DFT results

At the HSE06 level, Bi1 O10 V5 (space group No. 1) shows a calculated energy gap including spin-orbit interaction of 0.94 eV.
According to r²SCAN, Ag1 Nb1 S4 (space group No. 1) has a hydrostatic bulk modulus of 15.4 GPa.
According to r²SCAN+rVV10, As1 Cs1 Te2 (space group No. 14) has a Te 5s orbital occupancy per atom of 1.8, an occupied Te 5s band centre relative to the VBM of -10.36 eV, a Te 5p orbital occupancy per atom of 4.4 and an occupied Te 5p band centre relative to the VBM of -1.80 eV.
At the r²SCAN level, NaBiO2 (space group C2/c) shows a second-order elastic constant C11 of 81.1 GPa, a second-order elastic constant C12 of 20.7 GPa, a second-order elastic constant C13 of 56.2 GPa, a second-order elastic constant C22 of 53.5 GPa, a second-order elastic constant C23 of 32.5 GPa and a second-order elastic constant C33 of 128 GPa.
According to r²SCAN, C3 Sn4 Y10 (space group No. 139) has a L* of 72, a CIELAB a* of 0.00, a CIELAB b* of 5 and a C* of 5.
At the r²SCAN level, As4 La2 Pd4 Sr1 (space group No. 47) shows a L* of 70, a CIELAB a* of 2, a CIELAB b* of -2 and a C* of 3.
At the HSE06 level, K2 Mg1 Np2 Se6 (space group No. 12) shows a calculated bandgap of 2.55 eV.
According to r²SCAN, Pt9 Sc2 Y1 (space group No. 123) has a second-order elastic constant C11 of 295 GPa, a second-order elastic constant C12 of 161 GPa, a second-order elastic constant C13 of 160 GPa, a second-order elastic constant C33 of 296 GPa, a second-order elastic constant C44 of 103 GPa and a second-order elastic constant C66 of 104 GPa.
At the r²SCAN level, BaSr5In6 (space group Cmmm) shows an electronic density of states at the Fermi level N(E_F) of 0.50 per eV per atom.
According to r²SCAN, Al2 Na2 O6 Sn1 (space group No. 162) has a shortest Al–O distance of 1.93 Å, a shortest Sn–O distance of 2.07 Å and a shortest Na–O distance of 2.42 Å.
At the r²SCAN+U level, Li3 Mn4 O12 Pa1 (space group No. 204) shows a magnetization M of 0.60 μ_B/atom.
According to HSE06, Br6 Cs2 Na1 Tm1 (space group No. 225) (remark: 4f levels left out) has a calculated bandgap of 5.68 eV.
According to HSE06, Cl8 Cu1 K2 U1 (space group No. 10) has a calculated bandgap of 1.18 eV.
According to r²SCAN+rVV10, Sr2SiSe4 (space group Pnma) has an energy above the hull (EAH) of 40 meV atom⁻¹, a crystal binding energy relative to isolated atoms of 4.37 eV atom⁻¹ and a density of 3.93 g/cm³.
According to r²SCAN+rVV10 shifted to the HSE06 gap, C₁₆H₁₄N₄O₅ (space group No. 2) has a long-wavelength refractive index of 1.83, an optical permittivity ε_opt of 3.33, a n at 589 nm of 1.90, an optical anisotropy Δn in the long-wavelength limit of 0.272, a birefringence at a wavelength of 589 nm of 0.301 and an Abbe number of 13.
According to r²SCAN, Ag5 Ga1 Sr6 (space group No. 71) has an electronic density of states at the Fermi level N(E_F) of 0.74 per eV per atom.